Calculated properties

Ba2SrZn3O6 (C2)
functional: r2SCAN meta-GGA
volume per atom: 16.2 A^3/atom

HfNb2B4 (Immm)
functional: r2SCAN meta-GGA
volume per atom: 10.8 A^3/atom

Cs2K3CuBi2 (R3m)
functional: BEEF-vdW
volume per atom: 44.2 A^3/atom

YLuS3 (Cmcm)
functional: DFT (PBEsol)
volume per atom: 21.2 A^3/atom

CeNiAl3Si (Cm)
functional: r2SCAN meta-GGA
volume per atom: 16.9 A^3/atom

ZrTi2PdNi3P4 (Pm)
functional: r2SCAN meta-GGA
volume per atom: 14.2 A^3/atom

ordered K1.5Na0.5O (P-3m1)
functional: SevenNet-0+D3(BJ) (machine-learned potential)
remark: doubtful: it relaxed to a cell whose proportions differ from the given one's by over 8%
volume per atom: 27.5 A^3/atom

BaPd2SnSb (P4/nmm)
functional: DFT (PBEsol)
volume per atom: 23.6 A^3/atom

NpO2F2 (R-3m)
functional: rVV10
volume per atom: 15.4 A^3/atom

Ta2Ru2GaAl (Amm2)
functional: HSE06 hybrid DFT
volume per atom: 15.0 A^3/atom

ordered LiAlSe0.5Te1.5 (C2)
functional: r2SCAN meta-GGA
volume per atom: 28.3 A^3/atom

Sc4Co2Cu (R-3m)
functional: r2SCAN+rVV10
volume per atom: 17.1 A^3/atom